First-principles data

We ran TASK on AuC2Cs (#123) and found that its calculated electronic band gap is 2.98 eV. We ran DFT-PBEsol on a (110) slab of Pd2Sc3Zn (~9 Å thick, outermost Pd replaced by Ni) and found that its calculated electronic band gap is 0.00 eV.